Simulation summary

| formula | symmetry | case | theory | result |
|---|---|---|---|---|
| V4CdO10 | Amm2 | - | AM05 | density of states within about 0.4 eV of the Fermi level 0.260 states/eV per atom; spin polarisation near the Fermi level 75.03 %; largest spin moment on one atom 0.767 μB |
| Al4Pd5Y | P4/mmm | -0.75% uniaxial strain along [100] | vdW-DF2 | theoretical band gap 0.00 eV |
| NaBiTi2O6 (BNT) | C2/c | - | MACE-MPA-0 (machine-learned potential) | formation energy -2.58 eV per atom |
| Hf3NbCN3 | Amm2 | - | TM | density of states within about 0.2 eV of the Fermi level 0.299 states/eV per atom |
| Mn5Fe2Ni7 | P4/mmm | - | DFT (PBEsol) | density of states within about 0.4 eV of the Fermi level 0.941 states/eV per atom; spin polarisation near the Fermi level -45.85 %; largest spin moment on one atom 3.442 μB |
| SnInNiPd | P4mm | -1.2% uniaxial strain along [001] | PET-MAD-S 1.6 (machine-learned potential) | volume 17.5 Å³ per atom |
| SnPbTe2 | Pmmm | - | DFT (PBEsol) | volume 32.1 Å³ per atom |
| Cd3Be2SSe4 | I-4m2 | - | OFR2 | theoretical band gap 1.17 eV |